First-principles data

Mg2PdO4 (Imma), Li substituting for Mg (6-fold site), 1 in 16 by SevenNet-l3i5 (machine-learned potential) => energy of substitution 2.94 eV
MgZr<sub>3</sub>N (Pmmm, #47), As-on-N substitution, on 1 of 6 sublattice sites by PBEsol => energy of substitution 3.93 eV
MgAg2GeS4 (Pmn21), Si substituting for Ge, 1 in 4 by HSE06 => energy of substitution -1.01 eV
LaO2 (P-1), Cl substituting for O (site 3 of 3), 1 in 18 by BEEF-vdW (remark: doubtful: it includes the strain energy of another functional's geometry) => energy of substitution -0.54 eV
CaWO<sub>4</sub> (I4<sub>1</sub>/amd, #141), F-on-O substitution, on 1 of 24 sublattice sites by r2SCAN+rVV10 (remark: doubtful: it includes the strain energy of another functional's geometry) => energy of substitution 0.94 eV
Cu3SbS4 (Pmn21), Na substituting for Sb, 1 in 4 by r²SCAN => energy of substitution -0.26 eV
cubic SrTiO<sub>3</sub>, As-on-O substitution, on 1 of 24 sublattice sites by SCAN+rVV10 (remark: doubtful: it includes the strain energy of another functional's geometry) => energy of substitution 9.92 eV
Ag<sub>5</sub>InSn (P4/mmm, #123), Ge-on-Sn substitution, on 1 of 4 sublattice sites by r2SCAN+D3(BJ)-ATM (remark: doubtful) => energy of substitution 0.38 eV
CaMgSn (P4/nmm, #129), As-on-Sn substitution, on 1 of 8 sublattice sites by PET-OMat-S (machine-learned potential) => energy of substitution -0.46 eV
LaYSeS (R3m, #160), Sc-on-Y substitution, on 1 of 7 sublattice sites by r2SCAN+SOC => energy of substitution 0.57 eV
Sr3CaAl8 (P3m1), La substituting for Sr (next to 12 Al and 4 Sr), 1 in 9 by mBEEF => energy of substitution -0.82 eV
EuLaI<sub>4</sub> (C2/c, #15), Te-on-I substitution (site 2 of 2), on 1 of 16 sublattice sites by HSE06 (remark: doubtful: it includes the strain energy of another functional's geometry) => energy of substitution -0.45 eV
In<sub>2</sub>GaPAs<sub>2</sub> (P1, #1), S-on-P substitution, on 1 of 6 sublattice sites by r2SCAN+SOC (remark: doubtful: it includes the strain energy of another functional's geometry) => energy of substitution 0.20 eV
Zr<sub>3</sub>Pt<sub>4</sub> (R-3, #148), Al-on-Pt substitution (site 1 of 3), on 1 of 16 sublattice sites by AM05 (remark: doubtful: it includes the strain energy of another functional's geometry) => energy of substitution 1.26 eV
Nb4N5 (I4/m), P substituting for N (5-fold site), 1 in 20 by MS-B86bl (remark: doubtful: it includes the strain energy of another functional's geometry) => energy of substitution 2.67 eV
Ba<sub>2</sub>Sc<sub>2</sub>O<sub>5</sub> (Pbam, #55), Se-on-O substitution (site 2 of 3), on 1 of 20 sublattice sites by r²SCAN => energy of substitution 4.13 eV